{"compound": "breaking of the Sn-O bond in a cluster model of SnO2, Sn(OH)3-OSn(OH)3, on reaction with HF2⁻ in the aqueous phase", "system": "1 M etchant, 2 more waters treated explicitly, bond from the metal to the incoming group forms first", "method": "ωB97M-V/SMD//B3LYP-D4", "remark": "this method missed its lab check; the metal has fewer neighbors than in many solids, so may react far more easily than its film; the metal may hold too few waters; ωB97M-V's barriers on metals are below measured ones; forms with a further bridge, which can be much lower, were left out", "Gibbs energy barrier at 25 °C (largest rise from the reactants or any minimum reached first) [kJ/mol]": 53.0, "log10 of the Eyring rate per bond in s⁻¹ (25 °C, 1 mol/L of etchant)": 3.5}
{"compound": "TS2, oxidation of Ge-Si by the ClO⁻ ion in water, cluster GeH(OH)2-SiH3 (model of SiGe)", "system": "3 further explicit waters, etchant at 1 mol/L, multistep oxidation; at this point: Ge-O forms, Ge-Si breaks and O-Cl breaks", "method": "B3LYP-D4/C-PCM", "Ge-Si distance (bond to the leaving group) [Å]": 2.531, "magnitude of the imaginary frequency [cm-1]": 341, "Ge-O distance (forming bond) [Å]": 2.744, "angle between the forming bond and the bond to the leaving group [degrees]": 40}
{"compound": "Co(CO)3(NO)* → Co(CO)2(NO)* + CO* on Al/Co-terminated CoAl(110) with 17.6 Co/nm² preadsorbed", "system": "0.91 nm² surface supercell", "method": "optB88-vdW//rev-vdW-DF2", "remark": "the same calculation in rev-vdW-DF2 missed its lab check on clean surfaces' barriers; it may split as it lands; only an estimate, as no saddle converged; further bonds break past the saddle", "activation barrier from the adsorbed reactant [eV]": 0.32}
{"compound": "O4 Si1 Zr1", "space_group": "I4_1/amd", "system": "V_O-N_O associate, charge 0, spin 1/2, about Cs symmetry, nucleus: Zr with 7 O at 2.06 to 2.24 Å, 3.76 Å from the atom with the most spin", "method": "HSE06", "remark": "this charge is never the stable one; the isotropic part is numerically unsure by about 3 MHz; the isotropic part lacks core polarization", "isotropic ⁹¹Zr hyperfine coupling a [MHz]": -23.1}
{"compound": "I abstraction from adsorbed SiI3N(C(CH3)(NCH3))(CH3), giving SiI2N(C(CH3)(NCH3))(CH3)* and I*, on Sc/Si-terminated ScSi(010) (axes c < a < b)", "method": "rev-vdW-DF2", "remark": "this method missed its lab check; it probably has a faster way to split; no saddle, as the path falls straight to the products; a reactant or product has no intact minimum; further bonds break past the saddle", "energy of the proposed path's top relative to the gas-phase reactant [eV]": -1.68}
{"compound": "B-doped silica glass with B/Si = 4/15 (simulated as Si30B8O72)", "system": "one HF molecule, lowest-energy interstitial site of one cell, centre 2.53 Å from the nearest pristine host atom, shortest contact with the host H···O 1.62 Å", "method": "r2SCAN+rVV10", "remark": "not checked against measurements; the glass is a bond-switching model", "solution energy (from the free gas, negative if bound) [eV]": -0.65, "zero-point correction to the solution energy [eV]": 0.08}
{"compound": "β-Si3N4(0001) covered with NH2 (6.0 nm⁻²) and NH (6.0 nm⁻²)", "system": "band of the N-H stretch of hydrogen-bonded NH bonded to two Si (the higher in wavenumber of 2 such; one mode per cell) at the reacting site after the step N-H* + SiCl4 → N-SiCl3* + HCl, 1.5 nm² supercell", "method": "r2SCAN+rVV10", "remark": "such values missed their lab check in r2SCAN+rVV10; the product may have lower forms; rough for a hydrogen-bonded group", "anharmonic wavenumber (Morse estimate) [cm-1]": 3099}
{"compound": "bixbyite Y2O3", "system": "Fe_Y center, charge +2, spin 3/2, on the Y site with 6 O at a mean 2.28 Å, about S6 symmetry, nucleus: Y with 6 O at 2.21 to 2.42 Å, 3.47 Å from the atom with the most spin, mean of 6 alike", "method": "DD-PBE0 on HSE06 geometries", "remark": "hardly checked against measurements for such a metal; the isotropic part lacks core polarization", "isotropic ⁸⁹Y hyperfine coupling a [MHz]": -2.31, "axial ⁸⁹Y hyperfine coupling b (A∥ = a + 2b) [MHz]": -0.34}
{"compound": "clean (100) facet of the cubic polymorph of TaN (distorted structure)", "system": "S atom (in OS; bonded to O, and to Ta of the surface) of reacted SOCl2 (split into OS (on Ta) and 2 × Cl (on Ta)), coverage = 0.65/nm2", "method": "r2SCAN on r2SCAN+rVV10 geometries", "remark": "the thin slab distorts; the surface is metastable, as it has a lower form; other products may be lower", "Bader charge of S (ground state) [e]": 0.09, "Bader charge of S (with the core hole, counting its charge) [e]": 0.03, "adsorbate's gain of Bader electrons with the core hole (which overstates the charge transfer)": 0.84}
{"compound": "amorphous In-Ga-Zn oxide (In:Ga:Zn = 1:2:1)", "system": "In atom (bonded to 6 O at 2.09 to 2.52 Å), defect-free, quenched sample 8", "method": "LAK on r2SCAN geometries", "remark": "such values missed their lab check, which had only other elements; a learned potential made the glass", "quadrupole coupling C_Q of ¹¹⁵In [MHz]": 202}
{"compound": "Ti on Si's site near the interface of SiO2 on the polar faces of 4H-SiC", "system": "1.3 Å into the 4H-SiC from interface 2, the C face, (000-1), of 4H-SiC against SiO2, at a site bonded to 4 C", "method": "HSE06", "remark": "one site in one model", "net spin moment (charge state 0) [μB]": 0.00, "length of the Ti atom's shortest bond, to C (charge state 0) [Å]": 1.991, "intrinsic atomic orbital (IAO) charge of the Ti atom (charge state 0) [e]": 1.24}
{"compound": "Zr at the coincidence interface of Ru(0001) with Ta-terminated WC-type TaN(0001)", "system": "most stable site, one solute atom per 1.01 nm², matched at 16:13 surface cells, rotated by 13.9°, TaN strained by 2.2% and 2.2%", "method": "r²SCAN", "remark": "an idealized interface, with no sites tried inside the TaN", "shortest Zr-Ru distance from the solute [Å]": 2.66, "Bader charge of the Zr solute [e]": 1.60, "Hirshfeld magnetic moment of the Zr solute [μB]": 0.00, "Voronoi volume of the Zr solute [Å³]": 14.8}
{"compound": "splitting of Co(PF3)4* into co-products Co(PF3)3* and PF3* on the (0001) face of cobalt", "method": "RPBE//rev-vdW-DF2", "activation barrier from the adsorbed reactant [eV]": 0.78}
{"compound": "one adsorbed Pd atom at a B-type step (triangular, {111}-like step face) on Pd(111)", "method": "PBEsol", "remark": "the program warned about an electronic state", "energy at the step's foot relative to the terrace [eV]": -0.811}
{"compound": "I/Ru(10-10) with 6.5 I atoms nm⁻² adsorbed on the originally clean surface", "system": "reaction HI(g) → I(surface) + 1/2 H2(g), surface unit cell of 0.92 nm²", "method": "r2SCAN+rVV10", "remark": "this method missed its lab check; its electronic state is in doubt; r2SCAN+rVV10's magnetism here may be an artefact", "mean reaction energy (from zero up to this coverage) [eV]": -2.46}
{"compound": "α-quartz SiO2", "space_group": "P3_221", "system": "S_O-Al_Si associate, q = +3, point group C1", "method": "PBEsol at r2SCAN's lattice", "remark": "the structure may be metastable in r2SCAN", "bond length S-O (the shortest at the defect) [Å]": 1.575}
{"compound": "Bi3 Sb1 Te6", "space_group": "R-3m", "system": "B_Te center, ordered-alloy cell, site 3a, Bi coordination number 6, mean distance to these Bi atoms 3.26 Å, with elemental reference states as the atomic chemical potentials", "method": "HSE06", "remark": "an unsure finite-size correction; not checked against measurements", "formation energy with Fermi level in mid gap [eV]": 3.88, "most stable charge with Fermi level in mid gap [e]": 5, "formation energy with Fermi level at valence band top (charge +5) [eV]": 2.08}
{"compound": "adsorbate-free Si(100) with tilted dimers in a p(2×2) arrangement", "system": "band of the C-C stretch of CH bonded to two C and Hf (mixed with the bend of CH bonded to two C and Hf; the higher in wavenumber of 2 such; 2 modes per cell) at the reacting site after the step HfCp(NMe2)3 → Hf(C5H5)(NMe2)2* + NMe2*, 1.2 nm² supercell", "method": "PBEsol", "remark": "not checked against measurements; the product may have lower forms; rough, from few k-points", "infrared intensity (per cell, summed over both in-plane directions) [km/mol]": 9.2}
{"compound": "Ti-O bond breaking by HBr(aq) in TiO2 modeled as a Ti(OH)3-OTi(OH)3 cluster", "system": "via initial addition of the incoming ligand to the metal, 1 M etchant as a preformed complex, 3 added explicit waters", "method": "LC-ωPBE-D3(BJ)/SMD//B3LYP-D4", "remark": "this method missed its lab check; the change with temperature is unreliable; rough, as its top isn't a saddle; the metal has fewer neighbors than in many solids, so may react far more easily than its film; the metal may hold too few waters; ωB97M-V's barriers on metals are below measured ones; forms with a further bridge, which can be much lower, were left out", "log10 of the Eyring rate per bond in s⁻¹ (80 °C, 1 mol/L of preassociated etchant)": 6.2}
{"compound": "Ta", "space_group": "Im-3m", "system": "Zr on Ta's site at the 1/2⟨111⟩ 71° mixed dislocation, Burgers vector 1/2⟨111⟩, line along ⟨111⟩, glide plane (110), one defect per 8.5 Å of line", "method": "PBEsol", "remark": "the same calculation in r2SCAN missed its lab check", "binding energy to the dislocation (positive if they attract) [eV]": 0.55}
{"compound": "pristine m-HfO2(001)", "system": "ordered monolayer of the thiol C7H8S (R-SH → RS* + H*, R = benzyl, H* on a surface anion)", "method": "r2SCAN+rVV10 on rev-vdW-DF2 geometries", "remark": "not checked against measurements; the surface may rebuild to a lower form; a small difference, which magnifies errors; at one density or more, includes a rearrangement of the surface", "reaction energy per added molecule (on going from 2.53 to 3.79 per nm², negative if favourable) [eV]": -1.9}
{"compound": "molybdenum on the aluminum site near the interface of a-Al2O3 on a-InGaZnO4", "system": "a-Al2O3 side, 0.6 Å from interface 2, site with 4 O nearest neighbors", "method": "HISS", "remark": "one site in one model; includes a wider rearrangement of the stack; not converged with the cell's size; an unsure charge correction; the same calculation in HSE06 missed its lab check", "effective correlation energy U (charge +2) [eV]": 0.51}
{"compound": "reaction MoCp2* → Mo(cyclo[CCHCHCHCH])(Cp)* + H* on Mo(111)", "method": "optB88-vdW//rev-vdW-DF2", "remark": "this method puts whole depositions too far uphill; an adsorbate's ring lies on the surface, and has nearly left its metal", "reaction energy (each species adsorbed separately) [eV]": -0.37}
{"compound": "tetragonal SrTiO3", "system": "Os_Ti center, spin magnetic moments of 3 and 2 μB in charge states +1 and 0, respectively", "method": "r²SCAN", "remark": "depends on the cell's size; may include a distortion of the host itself; this method missed its lab check", "transition level above valence band (+1/0) [eV]": 1.93, "transition level below conduction band (+1/0) [eV]": 0.37}